Computed values

compound	system	functional	remark	pre-reaction co-adsorption energy of both molecules, negative if bound [eV]	final-state energy with the by-product desorbed, referenced to the isolated reactants [eV]	pre-desorption reaction energy E_rxn (vs. separated reactants) [eV]	desorption energy of both gaseous products [eV]
β-Si3N4(0001) terminated with 6.0 NH2 and 6.0 NH groups per nm²	reaction N-SiH2(NEt2)* + NH3 + NH3 → N-SiH2(NH2)* + HNEt2 + NH3 (co-reactant's ligand exchange; following N-H* + SiH2(NEt2)2 → N-SiH2(NEt2)* + HNEt2; the grafted Si is bonded to one NH of the surface), calculated in a cell of 1.50 square nanometers	rev-vdW-DF2//r2SCAN+rVV10	not checked against measurements	-0.66	0.13	-0.58	0.72